formula	symmetry	system	theory	remark	result
Fe2P-type dimanganese phosphide	-	-	DFT-r2SCAN	-	net spin moment 1.37 μB per atom
Pd3P2S8	P-3m1	Br on S's site, site 2d at 1/3 2/3 0.6	r²SCAN+rVV10 with HSE06 band edges	further charges may be stable	E_ZPL (hole capture, initial charge -1) 1.85 eV; structural relaxation energy after a defect of charge -1 captures a hole 0.51 eV; mean energy of the phonons coupled to hole capture by a centre of charge -1 22 meV; lower limit of the Huang-Rhys parameter for hole capture at q = -1 23.4; classical barrier height Eb for nonradiative h⁺ capture at q = -1 0.87 eV; PL band maximum ħω_max for radiative capture of a VBM hole in charge state -1 1.34 eV
orthorhombic BaCaGa4O8	#44	K(Ba)	r²SCAN with HSE06 band edges	further charges may be stable	(0/−) level relative to the valence band maximum 1.36 eV; (0/−) level's depth below the conduction band minimum 3.57 eV
orthorhombic YVO4 (yttrium orthovanadate)	#63	(1 1 2) surface plane, top layer O, then O, from the bulk band edges	DFT-r2SCAN	-	ionization potential 7.88 eV
orthorhombic Ba2ZnBi2	#72	substitutional vanadium on the Zn site, under the most favorable growth conditions for the defect	r²SCAN+rVV10 with HSE06 band edges	-	formation energy at the VBM for charge state +3 1.61 eV; formation energy at the VBM for charge state +2 0.89 eV; formation energy at the VBM for charge state +1 0.63 eV; formation energy at the VBM for charge state 0 0.91 eV; formation energy at the VBM for charge state -1 1.61 eV; formation energy at the VBM for charge state -2 2.58 eV
cubic ScZrMo4	#216	In at infinite dilution	DFT-r2SCAN	it replaces Mo; with a chemical potential of 0.0 eV for the replaced atom	solution enthalpy referenced to the pure solute element 0.37 eV
4H-silicon carbide	-	P(Si)-C(Si)	DFT-HSE06	shallow levels aren't counted	highest thermodynamically stable charge state 1 e; lowest stable q -1 e
SrNb2O4	Pbcm	Nb and Sr on each other's sites, charge: 0	DFT-r2SCAN	-	close anti-site pair energy 8.44 eV
Sc5Sb4Te	Immm	(011) surface, ending in half a plane of Te over Sc	r²SCAN+rVV10	-	work function φ 3.97 eV
SrYF5	C2/c	Hf on Y's site	r²SCAN with HSE06 band edges	-	emission FWHM at 300 K for hole capture in charge state 0 0.78 eV
monoclinic IrSiS	#14	Cl(S), under the most favorable growth conditions for the defect	r²SCAN with HSE06 band edges	further charges may be stable	formation energy at the VBM for charge state +1 0.92 eV; formation energy at the VBM for charge state 0 2.69 eV
(0 0 1) tetragonal CuHg2GaTe4 surface	#121	top layer half a plane of Hg, then 2 Te	r²SCAN+rVV10	-	surface formation energy 0.32 J m-2
hexagonal Ba(BF4)(PF6)	#189	(11-20) surface plane, top layer 4 F, then 2 F, FP2 and 2 F, from the bulk band edges	DFT-r2SCAN	-	EA 2.21 eV
orthorhombic Ti3GeO8	#21	Cl(O), 8l Wyckoff site, x = 0.25, y = 0.46, z = 0.75	r²SCAN with HSE06 band edges	further charges may be stable	emission FWHM at 300 K for hole capture in charge state 0 0.58 eV
(1 0 0) cubic Ni3Sb4O6F6 surface	#217	top layer half a plane of O2F2, then 2 Sb, from the bulk band edges	DFT-HSE06	-	EA 3.36 eV
monoclinic Ca2Ti3O8	#12	H(i)	DD-RSH-CAM	further charges may be stable	(+/0) level relative to the valence band maximum 4.47 eV; (+/0) level's depth below the conduction band minimum 1.38 eV
monoclinic V2O3(SeO4)2	#15	C(O), 8f (0.24, 0.15, 0.28)	DFT-HSE06	further charges may be stable	(4+/2+) level relative to the valence band maximum 1.31 eV; (4+/2+) level's depth below the conduction band minimum 2.42 eV; (2+/+) level relative to the valence band maximum 2.37 eV; (2+/+) level's depth below the conduction band minimum 1.37 eV
monoclinic Pb3GeO5	#4	Cl(O), Wyckoff position 2a at (0.12, 0.69, 0.89), chemical potentials most favourable to the defect	r²SCAN with HSE06 band edges	-	formation energy at the VBM for charge state +1 -0.74 eV; formation energy at the VBM for charge state 0 2.53 eV
monoclinic zirconium dioxide	#14	Si(Zr)-Ca(Zr)	PBE0	-	Eb for (Ca(Zr)–Si(Zr)) (q = -2) from Ca(Zr) (q = -2) + Si(Zr) (q = 0) (> 0 is attractive) 0.60 eV
(0 0 1) monoclinic La4Al2O9 surface	#14	top layer 2 O, then La, La, O, half a plane of O and Al, from the bulk band edges	DFT-r2SCAN	-	EA 0.71 eV
chalcopyrite copper gallium disulfide	-	Ga(Cu)	r²SCAN with HSE06 band edges	-	unpaired-electron count n_unp at a net charge of +2 0.00; unpaired-electron count n_unp at a net charge of +1 1; unpaired-electron count n_unp at a net charge of 0 0.00
(0 1 0) orthorhombic SrAuAl2 surface	#63	top layer Sr, then 2 Al	DFT-r2SCAN	-	work function φ 2.28 eV
(11-20) rhombohedral Sr4BiO6 surface	#167	top layer half a plane of Sr2Bi2, then 2 O	DFT-r2SCAN	-	Sr surface-atom displacement along the outward normal, referenced to the slab center -0.09 Å; Bi surface-atom displacement along the outward normal, referenced to the slab center -0.09 Å
triclinic Yb2Te5O13	#2	-	DFT-HSE06	-	theoretical monolayer energy gap 4.03 eV
cubic Tl3VSe4	#217	Ce(Tl)	r²SCAN+rVV10 with HSE06 band edges	-	ZPL position for electron capture by a center of charge +2 1.17 eV; relaxation energy for electron capture in charge state +2 0.20 eV; PL peak position for radiative electron capture by the +2 charge state 0.97 eV; emission FWHM at 300 K for electron capture in charge state +2 0.24 eV
Ba2CoAuN	P4/mmm	(100) surface, ending in BaCoN over BaAu and, on the other side, ending in BaAu over BaCoN	DFT-r2SCAN	-	surface energy averaged over both terminations 0.64 J m-2; directionally averaged mean tensile surface stress f 0.7 N/m
tetragonal LaCuOTe (lanthanum copper oxytelluride)	#129	(1 0 1) surface plane, top layer Te, then CuO	DFT-r2SCAN	-	Te surface-atom displacement along the outward normal, referenced to the slab center 0.12 Å
ZnTe	F-43m	C migration by the interstitial mechanism, zinc-blende, charge 0	DFT-r2SCAN	-	migration energy (Em) for three-dimensional transport 0.93 eV
minrecordite CaZn(CO3)2	-	F(O)	r²SCAN with HSE06 band edges	-	unpaired-electron count n_unp at a net charge of +1 0.00; unpaired-electron count n_unp at a net charge of 0 1; unpaired-electron count n_unp at a net charge of -1 0.00
monoclinic Sb2S3 (antimony sulfide)	#14	-	DFT-HSE06	-	theoretical monolayer energy gap 2.68 eV
PtSbSe4	C2/m	-	r²SCAN+rVV10	-	bulk interlayer spacing 5.83 Å; min. interlayer contact length 3.59 Å
CaAl2SiO6	Cc	Mn on Al's site, site 4a at 0.3 0.4 0.97	DFT-HSE06	further charges may be stable	(2+/+) level relative to the valence band maximum 0.87 eV; (2+/+) level's depth below the conduction band minimum 5.77 eV; (+/0) level relative to the valence band maximum 2.47 eV; (+/0) level's depth below the conduction band minimum 4.17 eV; (0/−) level relative to the valence band maximum 3.81 eV; (0/−) level's depth below the conduction band minimum 2.84 eV